DFT (PBEsol) run on Mo substituting for Ni at the Σ5 (310)[001] symmetric tilt grain boundary in CsCl-type NiAl, one solute atom per 0.78 nm² (remark: not checked against measurements) finished: segregation energy from a substitutional site in bulk NiAl (negative if bound) (most stable site) = -1.05 eV
r2SCAN meta-GGA run on Ru substituting for Ni at the coincidence interface of NiAl(110) with Ta-terminated WC-type TaN(0001), substituting on the most compressed Ni site, one solute atom per 1.51 nm², matched at 13:20 surface cells, rotated by 16.1°, TaN strained by 1.5% and -0.6% (remark: not checked against measurements; an idealized interface, with no sites tried inside the TaN) finished: segregation energy from a substitutional site in bulk NiAl (negative if bound) = 0.02 eV
r2SCAN meta-GGA run on Ru substituting for Al at the coincidence interface of NiAl(110) with N-terminated wurtzite AlN(000-1), substituting on the most compressed Al site, one solute atom per 0.93 nm², matched at 8:11 surface cells, rotated by 12.4°, AlN strained by 3.7% and -2.7% (remark: not checked against measurements; an idealized interface, with no sites tried inside the AlN) finished: segregation energy from a substitutional site in bulk NiAl (negative if bound) = 0.41 eV
r2SCAN meta-GGA run on Ta substituting for Ni at the coincidence interface of NiAl(110) with bcc Ta(110), substituting on the most open Ni site, one solute atom per 0.70 nm², matched at 2:3 surface cells, rotated by 0°, Ta strained by 0.1% and 0.1% (remark: not checked against measurements; an idealized interface, with no sites tried inside the Ta) finished: segregation energy from a substitutional site in bulk NiAl (negative if bound) = -1.21 eV